Simulation summary

Y5CuGa4 (P4/mmm); hybrid DFT (HSE06) (remark: doubtful: it includes the strain energy of another functional's geometry); formation energy -0.58 eV per atom
Ti2Ni3Cu (P-3m1), (11-20) surface, 4.1 Å film; DFT (r2SCAN); surface energy 1.93 J/m²
FeMn3Sc2 (No. 194), neutral Mn on the Fe site (Mn_Fe), supercell size: 36 atoms; DFT (r2SCAN) (remark: doubtful); density of states within about 0.4 eV of the Fermi level 0.976 states/eV per atom; spin polarisation near the Fermi level -15.45 %; net spin moment of the cell 15.72 μB; largest spin moment on one atom 3.153 μB
LaSeO3F (No. 11); HSE12s; theoretical band gap 6.01 eV
(110) Al4Cu5 surface (No. 139), slab thickness = 22.2 Å; DFT (r2SCAN) (remark: doubtful); density of states within about 0.2 eV of the Fermi level 0.290 states/eV per atom
Cu2TiSb (No. 123), As atom occupying a Sb lattice site (As_Sb), on 1 of 8 sublattice sites; hybrid DFT (HSE06); substitution energy -0.40 eV
WNbGe2Si2 (No. 99), neutral missing Nb atom (v_Nb), pure-element reservoirs, 24-atom supercell; hybrid DFT (HSE06) (remark: doubtful: it includes the strain energy of another functional's geometry); formation energy 4.60 eV
(110) AlCuAuMn surface (No. 216), slab thickness = 8.6 Å; DFT (r2SCAN) (remark: doubtful); spin polarisation near the Fermi level -17.68 %
SnZnNb4C2 (No. 187); PET-MAD-S 1.6 (machine-learned potential); shear modulus (Hill average) 69.90 GPa; Young's modulus (Hill average) 180.4 GPa; elastic constant C11 231.2 GPa; elastic constant C12 81.99 GPa; elastic constant C13 119.7 GPa; elastic constant C33 186.7 GPa
Ag4Cu4PO5 (P2/c), middle pair; DFT (r2SCAN) (remark: doubtful: the cells may be in different spin or electronic states, so their differences needn't come from the stated change); density of states within about 0.4 eV of the Fermi level 0.293 states/eV per atom; interaction energy of the pair (negative for attraction) -0.015 eV
Co8NbTi3 (No. 8), Zr atom occupying a Ti lattice site (Zr_Ti) (next to 12 Co and 4 Ti), on 1 of 9 sublattice sites; DFT (r2SCAN); lattice constant a 8.116 Å; lattice constant b 4.686 Å; lattice constant c 8.114 Å; mean distance from the doped site to its 16 nearest neighbours 2.816 Å; change in volume per atom 1.043 %
Y2CuAs2 (P63/mmc), (11-20) surface, 4.1 Å film; DFT (LDA); density of states within about 0.2 eV of the Fermi level 0.633 states/eV per atom
(101) Mo5W4Zr surface (No. 123), slab thickness = 6.2 Å; DFT (r2SCAN); surface energy 3.47 J/m²
(100) MoTiN surface (No. 129), slab thickness = 7.6 Å; DFT (r2SCAN); density of states within about 0.2 eV of the Fermi level 0.659 states/eV per atom
Al2GaPAs2 (No. 156); HISS+SOC; theoretical widest gap near the Fermi level 2.078 eV; theoretical gap between filled and empty levels 2.078 eV
W3Nb4 (No. 166), Ta atom occupying a Nb lattice site (Ta_Nb) (next to 5 Nb and 3 W), on 1 of 16 sublattice sites; r2SCAN-L; density of states within about 0.4 eV of the Fermi level 0.883 states/eV per atom
Sc4FeZn3 (P4/mmm), (110) surface, 4.5 Å film; DFT (r2SCAN); work function 3.38 eV
Sn3Ge5 (P-4m2), neutral Ge vacancy (next to 4 Ge), 32-atom cell, Sn-rich; SevenNet-l3i5 (machine-learned potential); formation energy 1.12 eV
YScO3 (Pnma), (001) surface, 5.4 Å film; DFT (r2SCAN); electron affinity 2.18 eV
Fe4Rh5Zn (P4/mmm), (110) surface, 6.3 Å film; DFT-PBEsol; surface energy 2.25 J/m²
AlCu4 (No. 164); hybrid DFT (HSE06); theoretical band gap 0.00 eV
(110) NiPdCo4 surface (No. 38), slab thickness = 4.3 Å; AM05; magnetic moment 1.36 μB per atom
Sr2Sn2ZnCdSb4 (Cm); MS-PBEl; density of states within about 0.4 eV of the Fermi level 0.166 states/eV per atom
CrTiN2 (No. 164), vanadium atom occupying a Cr lattice site (site 2 of 2), on 1 of 12 sublattice sites; MACE-MPA-0 (machine-learned potential) (remark: not the ground state); substitution energy -1.21 eV
(010) Ca6S5 surface (No. 12), slab thickness = 17.9 Å; DFT (LDA); electron affinity 2.85 eV
La2Au4Al3Si (P-4m2), neutral Si-on-Au antisite (site 1 of 3), 30-atom cell; hybrid DFT (HSE06); density of states within about 0.4 eV of the Fermi level 0.343 states/eV per atom
W4STe7 (No. 156), I atom occupying a Te lattice site (I_Te) (site 1 of 7), on 1 of 28 sublattice sites; vdW-DF2 (remark: doubtful: it includes the strain energy of another functional's geometry); substitution energy 0.70 eV
MoAsP (No. 1); DFT (r2SCAN); mean distance from As to its nearest neighbour 2.282 Å
(11-20) Sr2P surface (No. 166), slab thickness = 4.5 Å; r2SCAN+rVV10; density of states within about 0.2 eV of the Fermi level 0.577 states/eV per atom
(110) Al4PtIr3 surface (No. 123), slab thickness = 8.2 Å; MS-PBEl; density of states within about 0.2 eV of the Fermi level 0.538 states/eV per atom
AlMn8NbHf2 (No. 156); DFT (r2SCAN); lattice constant a 4.794 Å; lattice constant c 8.100 Å
AlCuLaSi2 (No. 119); DFT (LDA) (remark: doubtful: it includes the strain energy of another functional's geometry); formation energy -0.52 eV per atom